- CuInMgTe3(010) slab [Cm, No. 8], film thickness 6.6 Å: HSE03 calculated band gap 1.42 eV